Computed values

rev-vdW-DF2 run on the reaction TiH(N(CH3)2)2Cl* + H* → Ti(N(CH3)2)2Cl* + H2* on Al-terminated γ-TiAl(110) (remark: the saddle is only one stage's, and another may be higher; DFT didn't follow the whole path) finished: Ti-H distance in the transition state (breaking bond) = 1.82 Å, H-H distance in the transition state (forming bond) = 1.16 Å, magnitude of the transition state's imaginary frequency (rigid slab) = 852 cm-1, net Bader charge on the adsorbate in the transition state = -1.63 e, zero-point correction to the forward barrier = -0.02 eV
rev-vdW-DF2 run on *TiH(CH3)Cl2 → *Ti(CH3)Cl2 + *H on Al3Ti(110) (Al-terminated) finished: Ti-H distance in the transition state (breaking bond) = 3.02 Å, magnitude of the transition state's imaginary frequency (rigid slab) = 526 cm-1, net Bader charge on the adsorbate in the transition state = -1.79 e, zero-point correction to the forward barrier = -0.09 eV